* O14 V2 W3 (space group R-3m): r²SCAN+U+rVV10 formation energy from the elements -2.16 eV/atom
* Ga9 Rh3 Sc2 (space group C2/c): r²SCAN formation energy from the elements -0.70 eV/atom
* Zr2Nb3AlGeSi2 (space group Pnma): r²SCAN formation energy from the elements -0.78 eV/atom
* Ba4 O10 Sb3 (space group Cm): r²SCAN formation energy from the elements -2.29 eV/atom
* Mg5 O7 Zn2 (space group C2/m): r²SCAN formation energy from the elements -2.58 eV/atom
* Ag2ZnBe3Al2Te8 (space group P1): r²SCAN+rVV10 formation energy from the elements -0.41 eV/atom
* Ir3Pt5P3 (space group I41md): r²SCAN formation energy from the elements -0.38 eV/atom
* Cu3 Si1 (space group I4/mmm): r²SCAN formation energy from the elements -0.04 eV/atom; vs experiment: Cu3 Si1 (phase not stated): formation enthalpy -13.6 kJ/mol, or -0.0352 eV/atom
* Ag2 S1 (space group Pn-3m): HSE06 formation energy from the elements -0.15 eV/atom; vs experiment: Ag2 S1 (α): formation enthalpy -32.6 kJ/mol (298.15 K)
* Ag4(SO4)Te (space group P213): r²SCANh formation energy from the elements -0.78 eV/atom
* Au2 Ca6 Cs2 Pb1 Sb3 (space group P4mm): r²SCAN+rVV10 formation energy from the elements -0.92 eV/atom
* C2 F6 S1 (space group P21/m): r²SCAN+rVV10 formation energy from the elements -1.15 eV/atom